First-principles data

At the r²SCAN+rVV10 level, a tetragonal Ta3B2(110)/trigonal magnesium bromide (0001) junction (remark: this method failed a lab check: work of separation) shows a work of separation of 0.34 J/m^2.
According to r2SCAN, crystalline TaZrC2 on amorphous Al2O3 with 7 O/nm² between them (remark: a learned potential made the glass; this method failed its lab check) has an effective work function (EWF) of 4.487 eV.
According to r²SCAN with HSE06 band edges, the a-HfSiO4/crystalline zirconium interface, with 2 O/nm² at the interface (remark: a learned potential made the glass; doubtful) has an EF − Ev at the interface of 4.818 eV.
At the r²SCAN+rVV10 with HSE06 band edges level, the cubic copper(I) chloride (100)/tetragonal zinc silicon arsenide (100) interface, lattice match 3 (remark: this method missed its lab check) shows a barrier height for holes going from the film to the substrate of -0.69 eV and a barrier height for electrons going from the substrate to the film of -0.02 eV.
At the HSE06 level, the cubic gallium arsenide (110)/cubic copper(I) bromide (110) interface (remark: not checked against measurements) shows a barrier height for holes going from the film to the substrate of 0.45 eV and a barrier height for electrons going from the substrate to the film of -0.40 eV. In the lab, the interface of GaAs with CuBr shows a valence band offset of 0.85 eV (in size, photoemission) and a conduction band offset of 0.74 eV (in size, photoemission).
At the r²SCAN+rVV10 level, a rhombohedral germanium telluride (11-20)/monoclinic Cu2SiS3(010) junction shows a work of separation of 0.32 J/m^2, a minimum interfacial distance of 2.50 Å and an interface dipole barrier of -0.84 eV.
According to r²SCAN+rVV10 with HSE06 band edges, Pmmn Cu3Sn(001) on P42/mnm GeO2(101) (remark: this method failed a lab check: a barrier's change between two metals on one substrate) has an Ec − EF at the interface of 0.91 eV and an EF − Ev at the interface of 2.84 eV.
At the r²SCAN+rVV10 level, P212121 Ag2SiO3(001) on P-421m AgYTe2(100) shows a work of separation of 1.95 J/m^2, a minimum interfacial distance of 2.11 Å and an interface dipole barrier of 0.00 eV.
According to r²SCAN with HSE06 band edges, a Ti3Sb/β-Ga2O3(001) stack (remark: this method failed its lab check) has an Ec − EF at the interface of -0.02 eV and an EF − Ev at the interface of 4.21 eV.
According to dielectric-dependent PBE0, an a-Ge0.7Zr0.3O2/gallium nitride gate stack (remark: a learned potential made the glass) has a theoretical insulator bandgap Eg of 6.341 eV.
At the r²SCAN+rVV10 level, a tetragonal Nb5Se4(110)/orthorhombic silver metasilicate (001) junction shows a minimum interfacial distance of 1.96 Å and an interface dipole barrier of -0.52 eV.
At the r²SCAN with HSE06 band edges level, the a-ZrO2/largely disordered Ca3Ru interface, with 4.5 O/nm² at the interface (remark: a learned potential made the glass; doubtful) shows an EF − Ev at the interface of 4.472 eV.
According to r²SCAN+rVV10, Fm-3m Na2Te(110) on Pm-3m LaAlO3(110) has a work of separation of 0.90 J/m^2, a minimum interfacial distance of 2.22 Å and an interface dipole barrier of -0.43 eV.
At the r²SCAN+rVV10 level, a cubic actinium dihydride (110)/trigonal magnesium antimonide (10-11) junction (remark: this method failed a lab check: work of separation) shows a work of separation of 1.11 J/m^2.
At the r²SCAN+rVV10 with HSE06 band edges level, the tetragonal Ca4Sb2O(001)/trigonal silicon nitride (10-10) interface shows a barrier height for holes going from the film to the substrate of 2.28 eV and a barrier height for electrons going from the substrate to the film of -2.50 eV.
According to HSE06 + SOC, the gallium arsenide–GaAs0.5P0.25Sb0.25 heterointerface (substrate: GaAs(001)) has a barrier height for electrons going from the first layer to the second layer of 0.128 eV, a barrier height for holes going from the first layer to the second layer of -0.286 eV, a theoretical bandgap of the first layer of 1.304 eV and a theoretical bandgap of the second layer of 1.146 eV.
According to r²SCAN+rVV10 with HSE06 band edges, a hexagonal PtSn(10-10)/rhombohedral aluminum fluoride (11-20) stack (remark: this method failed a lab check: a barrier's change between two metals on one substrate) has an Ec − EF at the interface of 1.28 eV and an EF − Ev at the interface of 9.46 eV.
At the r²SCAN+rVV10 with HSE06 band edges level, the hexagonal copper(I) iodide (10-10)/monoclinic indium germanate (111) interface shows a barrier height for holes going from the film to the substrate of 2.95 eV and a barrier height for electrons going from the substrate to the film of 1.67 eV.
At the r²SCAN+rVV10 with HSE06 band edges level, a cubic Pd3Sn(110)/rhombohedral aluminum fluoride (10-14) stack (remark: this method failed a lab check: a barrier's change between two metals on one substrate) shows an Ec − EF at the interface of 3.63 eV and an EF − Ev at the interface of 7.12 eV.
According to r²SCAN+rVV10, an orthorhombic Pd7Se4(010)/cubic lutetium oxide (110) junction has a minimum interfacial distance of 2.06 Å and an interface dipole barrier of 1.45 eV.
At the r2SCAN level, Ni as an interstitial at the interface of SiO2 on Si(001), graded model (1.69×10¹⁴ per cm²) (remark: energies inside the insulator are largely the cost of charging the slab; an idealized interface; this method failed its lab check) shows an energy of the interstitial configuration in the interior of silicon, measured from the primary interface site of 0.18 eV, an energy of an interstitial at the interface relative to the main interface site of 0.00 eV, a ΔE (interstitial in SiO2 interior minus main interface site) of 3.42 eV and an energy difference ΔE (O site in the bulk-like region of SiO2 minus main interfacial site) of 2.19 eV.
According to r²SCAN+rVV10, an orthorhombic copper zinc silicon sulfide (010)/orthorhombic rubidium trisulfide (110) junction has a work of separation of 0.43 J/m^2, a minimum interfacial distance of 2.26 Å and an interface dipole barrier of 1.38 eV.
According to r²SCAN+rVV10, antimony(01-12)/1L tin selenide has an ideal work of separation (unrelaxed) of 0.456 J/m^2, a WF of the contact of 4.223 eV and a change in vacuum level upon adsorption of the 2D material of -0.045 eV.
At the r2SCAN level, LaSn3 on Ge(111) shows a specific interfacial energy of 0.20 J/m^2.